1. Rb2CaCdCl6 (space group P4/mmm): SevenNet-l3i5+D3(BJ) (machine-learned potential) energy of mixing from RbCaCl3 and RbCdCl3 in the Pm-3m structure 2.423 meV/atom
2. Rb4Ca3CdCl12 (space group Im-3m): SevenNet-l3i5+D3(BJ) (machine-learned potential) (remark: doubtful: the cell and its end members may not have kept one structure) energy of mixing from RbCaCl3 and RbCdCl3 in the Pm-3m structure 1.978 meV/atom